## monoclinic InMg2AgS4 (Cm)
PBEsol, with HSE06's band energies results
absolute value of the Seebeck coefficient S at p = 10¹⁸ cm⁻³ (p-type, same model): 600 μV K⁻¹
density of states effective mass m*d of holes from HSE06 bands: 2.90 m_e

## MgIn2S4 (Imma), carriers: holes
PBEsol, with HSE06's band energies results
absolute value of the Seebeck coefficient S at p = 10¹⁸ cm⁻³ (p-type, same model): 750 μV K⁻¹
density of states effective mass m*d of holes from HSE06 bands: 7.99 m_e

## tetragonal Al3AgAs2Te2 (P-4m2)
PBEsol, with HSE06's band energies results
absolute value of the Seebeck coefficient S at p = 10¹⁸ cm⁻³ (p-type, same model): 530 μV K⁻¹
density of states effective mass m*d of holes from HSE06 bands: 1.22 m_e